Simulation summary

| formula | system | method | d_min(Ti-Ti) in the cluster [Å] | shortest distance to a surface Rh atom [Å] | Q_Bader of the cluster [e] | Hirshfeld net spin population N↑ − N↓ of the cluster [μB] | cluster–support adhesion energy, E_adh (gas-phase cluster fixed in the adsorbed geometry as reference, positive for binding) [eV] |
|---|---|---|---|---|---|---|---|
| a 2-atom Ti cluster on Rh(111) | lowest flat-lying form | DFT (PBEsol) | 3.27 | 2.21 | 2.15 | 0.0 | 12.28 |